Calculated properties

- InAlO3 [R3c], -0.5% biaxial strain in the (11-20) plane: BLYP+D3 mean electron mass 0.31 m_e